Simulation summary

formula & space group & system & theory & remark & result \\
\hline
the reaction Ru(C2H5)Cp(CO)2* → Ru(cyclo[CCHCHCHCH])(C2H5)(CO)2* + H* on Ru(0001) precovered with 10.1 O per nm² & - & 1.59 nm² cell & harmonic transition-state theory on rev-vdW-DF2 & this method missed its lab check on clean surfaces' barriers; may be too fast, as any rise to the separated fragments isn't counted & log10 of the forward rate constant in s⁻¹ (200 °C) 3.3; log10 of the forward rate constant in s⁻¹ (300 °C) 5.4; log10 of the forward rate constant in s⁻¹ (400 °C) 6.9 \\
HF-modified H-Si(111) (originally one H on each top Si, 1.7 HF/nm² added) & - & recoil ejection of Si from the surface, kick along the outward normal to the Si atom and not to its ligands, which has 1 Si-Si, 2 Si-F and 1 Si-H bonds to the surface or its ligands and lies 0.65 Å below the highest atom, 1.15 nm² cell at 0 K & r2SCAN & this method missed its lab check on differences between elements' cohesive energies & frozen-atom removal energy (to take neutral Si far away with every atom frozen) 15.32 eV \\
bare WC(0001), ending in W & - & ordered monolayer of the carboxylic acid C13H26O2 (R-COOH → RCOO* + ½ H2, R = dodecyl), 5.47 molecules per nm², 2 per cell & rev-vdW-DF2 & not checked against measurements; a carboxylate has bent over, and binds through its carbon too & reaction energy per molecule (from the uncoated surface and the gas, negative if favourable) -3.07 eV; reaction energy per area (from the uncoated surface and the gas, negative if favourable) -16.8 eV/nm² \\
Rh(PF3) adsorbed on Al/Rh-terminated RhAl(110) precovered with 4.0 Al(CH3) per nm² & - & 1.01 nm² cell & r²SCAN+rVV10//rev-vdW-DF2 & the same calculation in rev-vdW-DF2 missed its lab check on clean surfaces & formation energy (against Rh(s), HF(g), PH3(g) and H2(g)) -3.75 eV; change in adsorption energy from the clean surface (positive if weaker) -1.29 eV \\
diffusion of the Ir vacancy along the coincidence interface of IrAl(110) with Ta-terminated WC-type TaN(0001) & - & matched at 9:16 surface cells, rotated by 5.9°, TaN strained by -0.4% and -4.2% & r2SCAN & this method missed its lab check; an idealized interface & migration barrier in the easiest direction minus the bulk's, plus the segregation energy -0.02 eV \\
6-atom cluster of magnesium on an α-cristobalite SiO$_2$(101) slab terminated with 4.9 single silanols nm⁻² & - & lowest form found, unreacted with the surface & r²SCAN+rVV10 & this method missed its lab check; may include a change of the surface itself & binding energy per atom against isolated adatoms (positive if bound) 0.53 eV; energy to detach one atom as an isolated adatom 0.58 eV; energy per atom relative to the bulk metal 1.09 eV; binding energy per atom against free atoms (positive if bound) 0.72 eV; energy to split into adsorbed clusters of 4 and 2 atoms 1.05 eV; energy to split into adsorbed clusters of 3 and 3 atoms 1.63 eV \\
a-InGaZnO (In:Ga:Zn = 2:1:2) & - & In atom (bonded to 5 O; to 6 O without the defect; 3.76 Å from the defect) at an O vacancy holding one H (charge +1; as H on metal; the missing O was bonded to 3 In and 1 Zn; nearest metals In at 1.8 Å, Zn at 2.0 Å, In at 2.2 Å, Ga at 3.5 Å and Zn at 3.7 Å) & r2SCAN & such values missed their lab check, which had only other elements; a learned potential made the glass; includes a lasting rearrangement of the glass & quadrupole coupling C_Q of ¹¹⁵In -359 MHz; field-gradient asymmetry η 0.82 \\
beta-gallium sesquioxide & C2/m & O vacancy paired with an In dopant on a Ga site, charge +1, spin 1/2, on the Ga site with 4 O at a mean 1.84 Å and the O site with 3 Ga at a mean 1.91 Å, about Cs symmetry, nucleus: Ga with 5 O at 1.90 to 2.03 Å, 3.31 Å from the atom with the most spin, mean of 2 alike & HSE06 & this charge is never the stable one; the isotropic part lacks core polarization & isotropic ⁶⁹Ga hyperfine coupling a 48.4 MHz; axial ⁶⁹Ga hyperfine coupling b (A∥ = a + 2b) 7.92 MHz \\
hexagonal boron nitride & - & Si dopant on a B site paired with a C dopant on a B site, at the measured lattice, charge +1, spin 1/2, about C1 symmetry, nucleus: C with 3 N at 1.34 to 1.38 Å, part of the defect, 2.66 Å from the atom with the most spin & HSE06 & - & isotropic ¹³C hyperfine coupling a 2.44 MHz; axial ¹³C hyperfine coupling b (A∥ = a + 2b) 3.65 MHz; net spin on the atom (in its Voronoi cell) 0.032 electrons; net s spin on the atom (in its PAW sphere) 0.001 electrons; net p spin on the atom (in its PAW sphere) 0.019 electrons \\
α-Al2O3 & R-3c & C on O's site next to a vacancy of O, net spin 1 μB at charge +1 and 0 μB at charge 0, in a metastable form at charge +1 & HSE06 & - & mass-weighted displacement ΔQ between the charge states (+1/0) 1.49 amu^½ Å; largest displacement of an atom between the charge states (+1/0) 0.14 Å \\
polar orthorhombic (Pca21) HfO2 with Ba on 3.12% of the cation sites and Mo on 3.12% of the cation sites & - & stress-free, one quasi-random Hf30BaMoO64 cell, uniform polarization reversal with oxygen crossing the cation planes, through Pbcm & PBEsol & the same calculation in r2SCAN+rVV10 missed its lab check; real films switch at far lower fields & intrinsic coercive field from the path's steepest slope (forward) 17.4 MV/cm; intrinsic coercive field from the path's steepest slope (backward) 19.3 MV/cm \\
low-density a-InGaZnO$_4$ (ρ = 5.24 g/cm³) & - & hydroxyl's O at interstitial H (charge +1) & r²SCAN with a full core hole & such values missed their lab check; a learned potential made the glass; some sites aren't minima in HSE06; some sites include a lasting rearrangement of the glass & onset of the O K-edge absorption (where the cross-section reaches 0.25 Mb, with 1 eV broadening, calibrated to ZnO's measured peak, mean over the 6 sites where it's bonded to 2 In and 1 Zn) 533.30 eV; onset of the O K-edge absorption (where the cross-section reaches 0.25 Mb, with 1 eV broadening, calibrated to ZnO's measured peak, mean over the 5 sites where it's bonded to 1 In and 1 Ga) 533.47 eV; onset of the O K-edge absorption (where the cross-section reaches 0.25 Mb, with 1 eV broadening, calibrated to ZnO's measured peak, mean over the 3 sites where it's bonded to 1 In, 1 Ga and 1 Zn) 533.87 eV; onset of the O K-edge absorption (where the cross-section reaches 0.25 Mb, with 1 eV broadening, calibrated to ZnO's measured peak, mean over the 3 sites where it's bonded to 3 Zn) 533.56 eV; centroid of the O K-edge absorption (over 528 to 548 eV, with 1 eV broadening, calibrated to ZnO's measured peak, mean over 36 sites) 539.30 eV \\
fluorinated monoclinic ZrO$_2$(001) with a bridging-F coverage of 7.5 nm⁻² & - & recoil ejection of O from the surface, kick along the outward normal to the O atom, which has 3 O-Zr bonds to the surface and lies 1.75 Å below the highest atom, 1.07 nm² cell at 0 K, one trajectory after a recoil of 12.27 eV & r²SCAN molecular dynamics & - & magnetic moment within the O's atomic spheres (at 4.48 fs) 0.00 μB; magnetic moment within the O's atomic spheres (at 9.2 fs) 0.00 μB; magnetic moment within the O's atomic spheres (at 13.49 fs) 0.00 μB; magnetic moment within the O's atomic spheres (at 19.48 fs) 0.65 μB; magnetic moment within the O's atomic spheres (at 26.56 fs) 0.91 μB; magnetic moment within the O's atomic spheres (at 33.38 fs) 0.99 μB \\
a-InGaZnO (In:Ga:Zn = 1:3:2) & - & O atom (bonded to 3 Ga; 2.80 Å from the defect) at an O vacancy (charge 0; the missing O was bonded to 2 Ga and 1 Zn; nearest metals Ga at 1.7 Å, Ga at 1.7 Å, Zn at 2.8 Å, Ga at 3.2 Å and Ga at 3.3 Å) & HSE06 on r²SCAN geometries & such values missed their lab check; a learned potential made the glass & quadrupole coupling C_Q of ¹⁷O 6.04 MHz \\
near-interfacial V_O center in the SiO$_2$ (amorphous)/β-Ga$_2$O$_3$($\bar{2}$01) stack & - & 6.1 Å into the β-Ga2O3 from interface 1, total charge +2, reaction: H in the O vacancy + H on a nearby anion → the vacancy + H2 & r²SCAN + transition-state theory with a kT/h prefactor & one path at one site in one model; not checked against measurements & log10 of the zero-point-corrected forward rate per second (at 125 °C) 1.3; log10 of the zero-point-corrected forward rate per second (at 400 °C) 6.3; log10 of the zero-point-corrected reverse rate per second (at 125 °C) 7.5; log10 of the zero-point-corrected reverse rate per second (at 400 °C) 10.0 \\
HfO$_2$(001) (monoclinic, aminated, 3.8 bridging NH$_2$ + 3.8 bridging OH per nm²) & - & W atom (in F5W; bonded to 5 F, and to N and O of the surface) of reacted WF6 (split into F5H2NW (with NH2 from the slab, on Hf and O) and F (on Hf)), coverage 0.95 per nm² & r²SCAN on r²SCAN+rVV10 geometries & the surface is metastable, as it has a lower form; other products may be lower & Bader charge of W (ground state) 3.22 e \\
the aqueous cleavage of the Si-C bond of SiF3-CH2Si(OH)3 (a cluster model of SiC or SiCO) by HF & - & 3 further explicit waters, etchant at 1 mol/L, associative path & ωB97M-V/SMD//B3LYP-D4 & this method missed its lab check; the change with temperature is unreliable & Gibbs energy barrier at 80 °C (largest rise from the reactants or any minimum reached first) 144.9 kJ/mol; log10 of the Eyring rate per bond in s⁻¹ (80 °C, 1 mol/L of etchant) -8.6 \\
BH$_3$(ads) → BH$_2$(ads) + H(ads) on Ir(111) with 1.9 nm⁻² of preadsorbed hexafluoroacetylacetonate & - & 1.61 nm² cell, hfac: hexafluoroacetylacetonate & rev-vdW-DF2 & this method missed its lab check on clean surfaces' barriers; any barrier to entering the layer is left out; no saddle was found on the path & energy of the proposed path's top relative to the gas-phase reactant -2.50 eV \\
Ga/V co-substituted Pca2₁ HfO$_2$ (Ga on 9.38% of cation sites, V on 9.38% of cation sites) & - & stress-free, one quasi-random Hf26Ga3V3O64 cell, single domain, axis 1 the long one and 3 along the polarization as counted from fluorite & r²SCAN+rVV10 & - & clamped-ion elastic constant C33 457 GPa \\
HfS2 (P-3m1) with As on 1.04% of the S sites (3.1×10²⁰ cm⁻³) & - & bulk layered crystal, periodic array of neutral dopants, at the undoped r2SCAN+rVV10 lattice, no spin-orbit coupling & LAK on r²SCAN+rVV10 geometries & not checked against measurements; the valence band edge is ill-defined & computed mean energy of the lowest minority-spin impurity band in the gap (above the valence band edge) 0.13 eV; computed bottom of the lowest minority-spin impurity band in the gap (above the valence band edge) 0.03 eV; computed top of the lowest minority-spin impurity band in the gap (above the valence band edge) 0.24 eV; filling of the lowest minority-spin impurity band in the gap 100 %; share on As of the lowest minority-spin impurity band in the gap 28 %; share on As's neighbors of the lowest minority-spin impurity band in the gap 17 % \\
F-covered GaN(0001) having three F atoms for each four uppermost Ga & - & reaction Ga(hfac)2* + F* + Hhfac(g) → Ga(hfac)3* + HF(g) at a top Ga atom (originally bonded to 3 N and 3 F), 1.40 nm² cell & HSE06-D3(BJ)//r²SCAN+rVV10 & not checked against measurements; a state may be metastable; crowded by its periodic images; the polar slab has an unscreened field & reaction energy of the ligand's uptake -0.43 eV \\
reaction Al(CH3)(Cp)* → Al(CH3)* + (Cp)* on Al/Cu-terminated η2-CuAl(001) (axes b < c < a) & - & - & harmonic transition-state theory on RPBE//rev-vdW-DF2 & the saddle has no imaginary mode on a rigid slab & log10 of the forward rate constant in s⁻¹ (200 °C) 12.0; log10 of the forward rate constant in s⁻¹ (300 °C) 12.2; log10 of the forward rate constant in s⁻¹ (400 °C) 12.3; log10 of the backward rate constant in s⁻¹ (300 °C, per site at unit coverages) 5.7 \\
the reaction Zn(iPr-amd)(C2H5)* → Zn(iPr-amd)* + C2H5* on Cu(111) & - & iPr-amd: N,N'-diisopropylacetamidinate & rev-vdW-DF2 & - & Zn-C distance in the transition state (breaking bond) 2.54 Å; magnitude of the transition state's imaginary frequency (rigid slab) 71 cm-1; net Bader charge on the adsorbate in the transition state -0.14 e; zero-point correction to the forward barrier -0.01 eV \\
bilayer MoSSe along the AbA BcB → AbA CaC sliding path (bottom layer S-Mo-Se, top layer Se-Mo-S, read upward) & - & under a vertical pressure of 4 GPa, sites lettered from the bottom, anions in capitals & r²SCAN+rVV10 & not checked against measurements & peak interlayer shear stress 1039 MPa; 2D elastic constant C11 of one layer 132.2 N/m; 2D elastic constant C12 of one layer 31.5 N/m \\